Q: What does rVV10 give for a sheet of ZnCd3Se4 (I-42m) (3 layers)?
A: The E_vac − E_CBM is 4.87 eV.

Q: What does GGA-PBE give for the (110) surface of Sc3Al2N5 (I4/mmm) (8.7 Å film)?
A: The E_vac − E_CBM is 2.72 eV.

Q: What does r²SCAN give for ordered Cd0.5Hg0.5Te(110) (Pmc21, orthorhombic) (8.0 Å thick layer)?
A: The E_vac − E_CBM is 4.00 eV.

Task: estimate the HSE06@PBE result for a nanosheet of AsSbSTe2 (biaxial strain ε∥ = +1.5%) (remark: doubtful).
Answer: E_vac − E_CBM 4.71 eV

Task: estimate the PBE0@PBE result for a nanosheet of BiSbTe3 (R3m, rhombohedral) (layer count 3) (remark: doubtful).
Answer: E_vac − E_CBM 4.02 eV

Task: estimate the HSE result for TiGeO4(001) (I41/a, tetragonal) (5.1 Å thick layer).
Answer: E_vac − E_CBM 4.14 eV

Task: estimate the GGA-PBE result for the (11-20) surface of KCaCO3F (P-6m2) (12.9 Å film).
Answer: E_vac − E_CBM 1.76 eV

Task: estimate the LDA result for a nanosheet of SnSSe (P3m1, trigonal) (1L) (remark: doubtful).
Answer: E_vac − E_CBM 5.29 eV